At the transition-state theory on optB88-vdW//r2SCAN+rVV10 level, the reaction [C4H10O3Si]H* + HfCl4 → [C4H10O3Si]HfCl3* + HCl at a full inhibitor layer of butyltrihydroxysilane (bound by Si(nBu)(OH)3 + OH* → SiC4H11O3* + H2O; 4.2 per nm²) on amorphous HfO2 surface with an OH density of 6.7 nm⁻² (10 Pa gas pressure, 1.19 nm² cell) (remark: not checked against measurements; from a constrained structure, not a true saddle; one patch of a glass that a learned potential made; the products lie above the transition state; the reference layer relaxed to a lower form; with estimated vibrations) shows a log10 of the rate constant of the reaction from the adsorbed state in s⁻¹ (250 °C) of 6.1 and a log10 of the reaction probability per collision (250 °C) of -4.9.